DFT results

Task: estimate the r2SCAN+rVV10 result for the (001) tetragonal CuInGa<sub>4</sub>Se<sub>8</sub> surface in P-42m, tetragonal (outermost layer a half layer of Cu, subsurface 2 Se).
Answer: surface energy 0.39 J/m2